amorphous In-Ga-Zn oxide (In:Ga:Zn = 3:1:2), O atom (bonded to 3 In and 1 Zn; 3.98 Å from the defect) at an O vacancy holding two H (charge +2; as one H on metal and a hydroxyl; the missing O was bonded to 2 In, 1 Ga and 1 Zn; nearest metals In at 2.0 Å, In at 2.2 Å, Ga at 2.2 Å, Zn at 2.9 Å and Ga at 3.4 Å)
functional: r2SCAN
remark: not checked against measurements; a learned potential made the glass; without the cell's charged background, about 0.2 eV higher per unit of positive charge; with the core hole its sign may differ
initial-state O 1s binding energy relative to the average for oxygen in the defect-free film: 0.21 eV
initial-state ΔBE(O 1s) vs. the same atom without the defect: 0.07 eV